Relaxed structures from a DFT study of these cases:
- the reaction Hf* + F* + NH3(g) → Hf(NH2)* + HF(g) at a top Hf atom (originally bonded to 6 F) on HfF4(100)
- the reaction Hf(NH2)* + 3 F* → Hf vacancy + HfF3(NH2)(g) at a top Hf atom (originally bonded to 6 F) on HfF4(100)
- the reaction Hf* + 4 F* → Hf vacancy + HfF4(g) at a top Hf atom (originally bonded to 6 F) on HfF4(100)
- the reaction Hf* + 4 F* + NH3(g) → Hf vacancy + HfF3(NH2)(g) + HF(g) at a top Hf atom (originally bonded to 6 F) on HfF4(100)
- the etch reaction HfF4(s) + NH3(g) → HfF3(NH2)(g) + HF(g) of bulk HfF4 (C2/c)
- a top Hf atom (originally bonded to 6 F) carrying 1 NH2 (the surface has 1 F fewer) on HfF4(100)

They can include metastable forms and reference structures, such as a clean host or a free molecule. Learned potentials proposed many of the starting structures, and made any amorphous part.

A slab (F127H2Hf32N), relaxed in r2SCAN+rVV10 with the first 54 atoms held:
162
Lattice="12.5099 0 0 -3.1301 12.1119 0 0 0 32.5" pbc="T T F"
F 6.862 3.337 6
F -0.847 4.198 6.009
F -0.958 9.393 6
F 3.844 10.254 6.009
F 12.185 1.041 6.611
F 3.534 3.062 6.595
F 4.365 7.097 6.611
F 8.224 9.118 6.595
F 9.27 5.714 6.898
F 1.45 11.769 6.898
F 7.005 0.626 7.086
F -0.815 6.682 7.086
F 9.272 3.13 7.294
F 1.452 9.186 7.294
Hf 7.364 2.529 7.61
Hf 10.753 4.718 7.566
Hf -0.456 8.585 7.61
Hf 2.933 10.774 7.566
F 1.586 2.205 8.095
F 6.276 8.261 8.095
F 4.196 5.037 8.199
F 8.885 11.093 8.199
F 5.468 2.561 8.308
F 10.158 8.617 8.308
F 11.482 2.902 8.389
F 3.661 8.958 8.389
Hf -0.117 1.059 8.47
Hf 3.429 3.119 8.461
Hf 4.573 7.115 8.47
Hf 8.118 9.175 8.461
F 7.421 4.031 8.985
F -0.319 5.206 9.028
F -0.399 10.087 8.985
F 4.371 11.262 9.028
F 1.973 4.347 9.243
F 6.662 10.404 9.243
F 10.512 0.708 9.254
F 3.602 1.217 9.28
F 8.157 1.512 9.276
F 6.129 6.044 9.302
F 2.691 6.764 9.254
F 8.292 7.274 9.28
F 0.337 7.568 9.277
F -1.691 12.1 9.302
F 9.638 5.04 9.384
F 1.818 11.096 9.384
F 0.243 1.979 10.409
F 4.248 3.604 10.396
Hf 7.881 5.522 10.368
Hf 1.084 5.927 10.354
F 4.932 8.034 10.41
F 8.938 9.661 10.396
Hf 0.06 11.578 10.368
Hf 5.774 11.983 10.354
F 7.154 0.321 11.408
F 6.285 4.6 11.41
F 2.777 5.4 11.416
F -0.666 6.359 11.408
F -1.534 10.654 11.409
F 7.469 11.457 11.416
F 4.668 0.392 11.499
F 2.289 0.92 11.521
F 9.431 1.508 11.527
F 8.661 3.907 11.456
F 0.611 4.203 11.455
F 9.349 6.447 11.507
F 6.977 6.979 11.519
F 1.622 7.571 11.515
F 0.843 9.978 11.475
F 5.298 10.262 11.455
F 0.004 0.39 12.344
Hf 0.915 2.272 12.335
Hf 4.384 4.427 12.312
F 4.688 6.448 12.346
Hf 5.605 8.327 12.334
Hf 9.077 10.484 12.309
F 2.784 3.08 12.363
F 7.472 9.142 12.363
F 5.168 2.569 12.742
F 11.425 2.572 12.714
F 3.605 8.634 12.71
F 9.856 8.63 12.729
Hf 5.962 0.708 13.11
F 7.552 2.071 13.134
Hf 9.431 2.874 13.127
F 10.345 4.754 13.06
Hf 10.652 6.771 13.11
F -0.267 8.125 13.071
Hf 1.612 8.921 13.131
F 2.509 10.811 13.091
F 0.898 3.613 13.941
F 5.698 4.763 13.913
F -0.222 5.784 13.944
F 5.595 9.659 13.941
F -2.109 10.819 13.919
F 4.5 11.829 13.896
F 3.998 0.513 13.966
F 9.755 0.99 14.031
F 1.599 1.223 14.038
F 8.097 4.217 13.984
F 3.171 4.9 13.973
F 8.731 6.593 14.011
F 1.907 7.04 14.019
F 6.299 7.269 14.03
F 7.876 10.967 13.974
F 0.27 10.213 14.054
F -1.718 7.534 15.028
F 6.056 1.373 15.054
F 10.17 3.218 15.05
Hf 1.427 5.269 15.08
Hf 7.153 5.687 15.088
F 2.386 9.252 15.051
Hf 6.123 11.327 15.062
Hf -0.662 11.748 15.088
F 8.304 0.781 16.128
F 2.302 3.684 16.092
F 6.771 3.858 16.122
F 7.022 9.749 16.057
F 4.521 10.503 16.144
F -0.176 4.429 16.165
F 8.88 5.21 16.222
F 5.426 5.942 16.187
F 0.496 6.826 16.166
F -1.076 10.004 16.22
F 1.108 11.288 16.189
F -2.444 12.076 16.156
F 2.825 1.172 16.415
F 2.804 6.087 16.384
F 7.509 7.244 16.4
F 10.57 0.033 16.461
Hf 6.88 1.999 16.979
Hf 10.452 4.122 16.986
Hf -0.94 8.075 16.969
Hf 2.648 10.171 16.972
F 11.501 2.289 17.138
F 4.869 2.442 17.069
F 3.724 8.361 17.127
F 9.56 8.49 17.073
F 0.975 8.967 17.235
F 8.8 2.887 17.277
F 10.869 6.141 17.325
F 6.207 0.061 17.39
Hf 12.018 0.459 17.825
Hf 4.177 6.524 17.846
Hf 2.928 2.684 17.885
Hf 7.601 8.746 17.873
F 8.79 10.579 18.141
F 4.067 4.522 18.171
F 1.263 1.286 18.344
F 5.945 7.388 18.345
F 6.291 9.966 18.541
F 1.61 3.859 18.62
F 6.837 2.227 18.838
F -0.947 8.244 18.837
F 2.726 10.036 18.85
F 10.568 4.055 18.854
F 3.653 1.913 19.44
F 8.337 8.021 19.443
F 11.159 0.748 19.463
N 3.076 6.803 19.466
H 2.849 7.712 19.857
H 2.614 6.085 20.011

A slab (F127H2Hf32N), relaxed in r2SCAN+rVV10 with the first 54 atoms held:
162
Lattice="12.5099 0 0 -3.1301 12.1119 0 0 0 32.5" pbc="T T F"
F 6.862 3.337 6
F -0.847 4.198 6.009
F -0.958 9.393 6
F 3.844 10.254 6.009
F 12.185 1.041 6.611
F 3.534 3.062 6.595
F 4.365 7.097 6.611
F 8.224 9.118 6.595
F 9.27 5.714 6.898
F 1.45 11.769 6.898
F 7.005 0.626 7.086
F -0.815 6.682 7.086
F 9.272 3.13 7.294
F 1.452 9.186 7.294
Hf 7.364 2.529 7.61
Hf 10.753 4.718 7.566
Hf -0.456 8.585 7.61
Hf 2.933 10.774 7.566
F 1.586 2.205 8.095
F 6.276 8.261 8.095
F 4.196 5.037 8.199
F 8.885 11.093 8.199
F 5.468 2.561 8.308
F 10.158 8.617 8.308
F 11.482 2.902 8.389
F 3.661 8.958 8.389
Hf -0.117 1.059 8.47
Hf 3.429 3.119 8.461
Hf 4.573 7.115 8.47
Hf 8.118 9.175 8.461
F 7.421 4.031 8.985
F -0.319 5.206 9.028
F -0.399 10.087 8.985
F 4.371 11.262 9.028
F 1.973 4.347 9.243
F 6.662 10.404 9.243
F 10.512 0.708 9.254
F 3.602 1.217 9.28
F 8.157 1.512 9.276
F 6.129 6.044 9.302
F 2.691 6.764 9.254
F 8.292 7.274 9.28
F 0.337 7.568 9.277
F -1.691 12.1 9.302
F 9.638 5.04 9.384
F 1.818 11.096 9.384
F 0.243 1.979 10.409
F 4.248 3.604 10.396
Hf 7.881 5.522 10.368
Hf 1.084 5.927 10.354
F 4.932 8.034 10.41
F 8.938 9.661 10.396
Hf 0.06 11.578 10.368
Hf 5.774 11.983 10.354
F 7.153 0.329 11.402
F 8.672 3.907 11.449
F 6.288 4.598 11.415
F 2.779 5.397 11.415
F -0.671 6.361 11.404
F -1.535 10.657 11.408
F 7.465 11.455 11.418
F 4.666 0.401 11.491
F 2.288 0.923 11.519
F 9.431 1.511 11.522
F 0.612 4.204 11.456
F 9.346 6.44 11.515
F 6.975 6.976 11.525
F 1.619 7.559 11.527
F 0.84 9.974 11.47
F 5.293 10.263 11.454
F 0 0.391 12.343
Hf 0.915 2.27 12.336
Hf 4.383 4.428 12.312
F 4.688 6.448 12.343
Hf 5.602 8.329 12.332
Hf 9.078 10.484 12.311
F 2.784 3.082 12.368
F 7.47 9.14 12.363
F 5.171 2.574 12.742
F 11.424 2.577 12.715
F 3.603 8.63 12.707
F 9.859 8.628 12.727
Hf 5.959 0.707 13.099
F 7.553 2.075 13.136
Hf 9.429 2.875 13.123
F 10.348 4.758 13.083
Hf 10.659 6.772 13.11
F -0.266 8.126 13.075
Hf 1.613 8.924 13.136
F 2.513 10.812 13.062
F 0.897 3.609 13.943
F 8.088 4.249 13.945
F 5.684 4.777 13.923
F -0.198 5.787 13.927
F 5.587 9.662 13.939
F -2.11 10.817 13.917
F 4.493 11.83 13.89
F 4.005 0.512 13.965
F 9.759 0.981 14.008
F 1.601 1.219 14.033
F 3.167 4.905 13.98
F 8.726 6.618 14.018
F 6.282 7.274 14.042
F 0.271 10.222 14.045
F 7.876 10.959 13.974
F 1.917 7.049 14.056
F 6.061 1.377 15.04
F -1.701 7.51 15.033
F 2.387 9.28 15.036
F 10.125 3.203 15.057
Hf 1.424 5.258 15.086
Hf 7.159 5.697 15.074
Hf 6.121 11.331 15.056
Hf -0.661 11.748 15.097
F 8.311 0.808 16.104
F 2.292 3.672 16.096
F 6.789 3.866 16.077
F -0.201 4.422 16.143
F 7.012 9.742 16.052
F 8.88 5.216 16.211
F 5.411 5.921 16.227
F 0.509 6.805 16.19
F -1.066 9.991 16.214
F 4.523 10.536 16.156
F 1.116 11.292 16.194
F -2.453 12.063 16.15
F 10.569 0.025 16.442
F 2.815 1.164 16.41
F 7.484 7.235 16.416
F 2.803 6.034 16.457
Hf 6.861 2.011 16.939
F 4.847 2.503 16.94
Hf 10.439 4.116 16.991
Hf -0.931 8.069 16.978
Hf 2.654 10.175 16.984
F 11.483 2.287 17.131
F 3.706 8.366 17.071
F 9.561 8.481 17.05
F 0.984 8.96 17.239
F 8.774 2.888 17.296
F 10.87 6.133 17.337
F 6.212 0.106 17.404
Hf 12.006 0.457 17.825
Hf 4.202 6.512 17.848
Hf 2.954 2.691 17.894
Hf 7.618 8.757 17.867
F 8.802 10.568 18.137
F 1.222 1.27 18.365
F 5.928 7.387 18.371
F 6.307 9.965 18.547
F 1.602 3.831 18.627
N 4.226 4.462 18.604
H 5.154 4.048 18.711
F 6.685 2.455 18.77
F -0.971 8.261 18.839
F 2.746 10.084 18.849
F 10.542 4.047 18.858
F 3.672 1.684 19.321
F 3.114 6.918 19.326
F 11.052 0.723 19.415
F 8.337 7.987 19.424
H 3.869 4.561 19.557

A slab (F127H2Hf32N), relaxed in r2SCAN+rVV10 with the first 54 atoms held:
162
Lattice="12.5099 0 0 -3.1301 12.1119 0 0 0 32.5" pbc="T T F"
F 6.862 3.337 6
F -0.847 4.198 6.009
F -0.958 9.393 6
F 3.844 10.254 6.009
F 12.185 1.041 6.611
F 3.534 3.062 6.595
F 4.365 7.097 6.611
F 8.224 9.118 6.595
F 9.27 5.714 6.898
F 1.45 11.769 6.898
F 7.005 0.626 7.086
F -0.815 6.682 7.086
F 9.272 3.13 7.294
F 1.452 9.186 7.294
Hf 7.364 2.529 7.61
Hf 10.753 4.718 7.566
Hf -0.456 8.585 7.61
Hf 2.933 10.774 7.566
F 1.586 2.205 8.095
F 6.276 8.261 8.095
F 4.196 5.037 8.199
F 8.885 11.093 8.199
F 5.468 2.561 8.308
F 10.158 8.617 8.308
F 11.482 2.902 8.389
F 3.661 8.958 8.389
Hf -0.117 1.059 8.47
Hf 3.429 3.119 8.461
Hf 4.573 7.115 8.47
Hf 8.118 9.175 8.461
F 7.421 4.031 8.985
F -0.319 5.206 9.028
F -0.399 10.087 8.985
F 4.371 11.262 9.028
F 1.973 4.347 9.243
F 6.662 10.404 9.243
F 10.512 0.708 9.254
F 3.602 1.217 9.28
F 8.157 1.512 9.276
F 6.129 6.044 9.302
F 2.691 6.764 9.254
F 8.292 7.274 9.28
F 0.337 7.568 9.277
F -1.691 12.1 9.302
F 9.638 5.04 9.384
F 1.818 11.096 9.384
F 0.243 1.979 10.409
F 4.248 3.604 10.396
Hf 7.881 5.522 10.368
Hf 1.084 5.927 10.354
F 4.932 8.034 10.41
F 8.938 9.661 10.396
Hf 0.06 11.578 10.368
Hf 5.774 11.983 10.354
F 7.155 0.326 11.409
F 8.668 3.895 11.431
F 0.613 4.205 11.447
F 6.289 4.601 11.422
F 2.784 5.404 11.406
F -0.657 6.361 11.429
F -1.536 10.653 11.405
F 7.457 11.454 11.439
F 4.664 0.386 11.511
F 2.285 0.921 11.512
F 9.438 1.505 11.517
F 9.352 6.445 11.508
F 6.975 6.976 11.522
F 1.619 7.572 11.516
F 0.851 9.971 11.457
F 5.288 10.259 11.459
Hf 0.918 2.273 12.328
Hf 4.383 4.427 12.308
Hf 5.601 8.328 12.339
Hf 9.077 10.483 12.316
F -0.006 0.39 12.353
F 2.787 3.082 12.354
F 4.693 6.448 12.35
F 7.467 9.138 12.351
F 5.184 2.576 12.743
F 11.428 2.572 12.698
F 3.603 8.625 12.743
F 9.851 8.626 12.725
F 10.349 4.751 13.042
Hf 5.964 0.708 13.12
F 7.566 2.061 13.144
Hf 9.44 2.866 13.107
Hf 10.649 6.774 13.119
F -0.276 8.131 13.094
Hf 1.597 8.934 13.124
F 2.532 10.809 13.093
F 0.881 3.638 13.916
F 8.074 4.233 13.899
F 5.665 4.772 13.942
F 3.159 4.91 13.949
F -2.115 10.824 13.901
F 4.524 11.839 13.895
F 4.022 0.548 13.988
F 9.784 0.96 14.02
F 1.627 1.251 14.009
F -0.267 5.797 14.011
F 8.747 6.591 14.008
F 1.884 7.032 14.009
F 6.321 7.26 14.035
F 5.607 9.654 13.96
F 0.263 10.277 13.985
F 7.878 10.877 14.036
F 10.13 3.203 15.02
F 6.089 1.351 15.073
Hf 1.426 5.263 15.073
Hf 7.18 5.65 15.055
F -1.742 7.585 15.051
F 2.289 9.252 15.062
Hf 6.128 11.336 15.08
Hf -0.677 11.777 15.098
F 2.333 3.674 16.028
F 0.659 0.022 16.052
F 6.764 3.831 16.074
F 4.435 10.548 16.098
F 8.345 0.774 16.181
F -0.143 4.412 16.192
F 8.883 5.14 16.176
F 0.547 6.846 16.194
F 6.753 9.67 16.247
F -1.042 9.975 16.153
F 1.092 11.295 16.187
F 5.552 6.014 16.264
F 2.853 6.057 16.35
F 2.832 1.168 16.439
F 7.67 7.227 16.358
F 7.518 12.015 16.447
Hf 6.873 2 16.997
Hf 10.473 4.058 16.992
Hf -0.897 8.075 16.966
F 3.652 8.362 17.002
Hf 2.616 10.192 16.962
F 11.394 2.234 17.11
F 4.862 2.455 17.072
F 9.577 8.689 17.145
F 10.839 6.156 17.226
F 8.765 2.903 17.315
F 0.96 8.993 17.333
F 6.185 0.073 17.418
Hf 4.167 6.577 17.808
Hf 7.697 8.635 17.818
Hf 12.113 0.354 17.9
Hf 2.915 2.768 17.871
F 1.134 1.719 18.173
F 4.224 4.603 18.152
F 5.842 7.767 18.258
F 7.874 10.503 18.43
F -2.194 11.245 18.516
F 1.797 4.172 18.563
F -0.979 8.119 18.836
F 2.881 10.009 18.828
F 6.806 2.231 18.856
F 10.571 4.129 18.857
F 3.587 1.99 19.446
N 3.061 6.889 19.413
F 8.238 7.735 19.374
F 11.194 0.862 19.461
H 2.799 7.799 19.78
H 2.613 6.163 19.961

A slab (F127H2Hf32N), relaxed in r2SCAN+rVV10 with the first 54 atoms held:
162
Lattice="12.5099 0 0 -3.1301 12.1119 0 0 0 32.5" pbc="T T F"
F 6.862 3.337 6
F -0.847 4.198 6.009
F -0.958 9.393 6
F 3.844 10.254 6.009
F 12.185 1.041 6.611
F 3.534 3.062 6.595
F 4.365 7.097 6.611
F 8.224 9.118 6.595
F 9.27 5.714 6.898
F 1.45 11.769 6.898
F 7.005 0.626 7.086
F -0.815 6.682 7.086
F 9.272 3.13 7.294
F 1.452 9.186 7.294
Hf 7.364 2.529 7.61
Hf 10.753 4.718 7.566
Hf -0.456 8.585 7.61
Hf 2.933 10.774 7.566
F 1.586 2.205 8.095
F 6.276 8.261 8.095
F 4.196 5.037 8.199
F 8.885 11.093 8.199
F 5.468 2.561 8.308
F 10.158 8.617 8.308
F 11.482 2.902 8.389
F 3.661 8.958 8.389
Hf -0.117 1.059 8.47
Hf 3.429 3.119 8.461
Hf 4.573 7.115 8.47
Hf 8.118 9.175 8.461
F 7.421 4.031 8.985
F -0.319 5.206 9.028
F -0.399 10.087 8.985
F 4.371 11.262 9.028
F 1.973 4.347 9.243
F 6.662 10.404 9.243
F 10.512 0.708 9.254
F 3.602 1.217 9.28
F 8.157 1.512 9.276
F 6.129 6.044 9.302
F 2.691 6.764 9.254
F 8.292 7.274 9.28
F 0.337 7.568 9.277
F -1.691 12.1 9.302
F 9.638 5.04 9.384
F 1.818 11.096 9.384
F 0.243 1.979 10.409
F 4.248 3.604 10.396
Hf 7.881 5.522 10.368
Hf 1.084 5.927 10.354
F 4.932 8.034 10.41
F 8.938 9.661 10.396
Hf 0.06 11.578 10.368
Hf 5.774 11.983 10.354
F 7.151 0.291 11.402
F 0.603 4.2 11.443
F 6.287 4.604 11.408
F 2.769 5.398 11.416
F -0.647 6.371 11.435
F -1.542 10.654 11.418
F 7.465 11.457 11.428
F 4.657 0.393 11.506
F 2.285 0.917 11.526
F 9.452 1.514 11.504
F 8.656 3.92 11.478
F 9.373 6.447 11.492
F 6.983 6.992 11.494
F 1.617 7.572 11.526
F 0.832 9.967 11.461
F 5.3 10.263 11.47
Hf 0.919 2.278 12.341
Hf 4.381 4.428 12.303
F 4.687 6.444 12.323
Hf 5.601 8.329 12.326
Hf 9.073 10.48 12.321
F 0.001 0.388 12.36
F 2.787 3.081 12.355
F 7.469 9.145 12.362
F 5.165 2.57 12.716
F 11.432 2.555 12.716
F 3.608 8.635 12.74
F 9.852 8.621 12.758
F 7.557 2.054 13.04
Hf 5.958 0.716 13.103
Hf 9.443 2.855 13.117
F 10.354 4.739 13.054
Hf 10.663 6.757 13.127
F -0.271 8.127 13.143
Hf 1.601 8.931 13.134
F 2.506 10.813 13.064
F 0.913 3.645 13.92
F 5.721 4.74 13.898
F 8.719 6.51 13.927
F 6.325 7.25 13.949
F -2.146 10.828 13.937
F 4.459 11.819 13.945
F 4.043 0.539 14.033
F 9.698 0.978 14.031
F 1.613 1.225 14.047
F 3.204 4.907 13.969
F -0.226 5.798 14.003
F 1.931 7.039 14.027
F 5.611 9.636 13.987
F 0.237 10.278 13.994
F 7.842 10.932 14.015
F 8.105 4.106 14.077
F 6.12 1.51 15.007
F 10.25 3.207 15.025
Hf 7.169 5.673 15.034
Hf 1.481 5.285 15.118
F -1.796 7.484 15.087
F 2.278 9.281 15.051
Hf 6.092 11.316 15.094
Hf -0.68 11.75 15.107
F 2.33 3.628 16.019
F 5.42 6.154 16.054
F 7.587 7.34 16.15
F 8.277 0.708 16.199
F 6.713 3.994 16.241
F -0.121 4.439 16.186
F 8.903 5.242 16.211
F 0.542 6.879 16.189
F -1.162 9.915 16.179
F 4.451 10.436 16.154
F 1.02 11.261 16.227
F -2.437 12.035 16.19
F 6.929 9.834 16.298
F 10.606 0.121 16.364
F 2.803 1.173 16.453
F 2.854 5.989 16.463
Hf 10.475 4.11 16.948
Hf 6.862 2.028 16.956
F 4.865 2.471 17.037
Hf -0.936 8.042 17.012
Hf 2.59 10.165 17.007
F 8.783 2.885 17.139
F 3.332 8.235 17.126
F 11.526 2.31 17.164
F 6.136 0.105 17.314
F 10.924 6.092 17.341
F 0.877 9.041 17.347
F 9.514 8.313 17.359
Hf 11.992 0.448 17.829
Hf 4.43 6.636 17.838
Hf 2.937 2.756 17.869
Hf 7.515 8.523 17.862
F 5.493 8.618 17.992
F 4.107 4.601 18.122
F 8.573 10.585 18.109
H 7.071 5.634 18.225
F 1.217 1.289 18.374
F 1.575 3.909 18.532
N 6.598 6.5 18.477
F 6.861 2.251 18.817
F 10.394 4.039 18.82
F -0.929 8.135 18.887
F 2.804 10.146 18.867
F 10.991 0.756 19.386
F 3.65 1.973 19.422
H 6.62 6.509 19.498
F 3.823 6.88 19.593
F 7.801 8.658 19.717
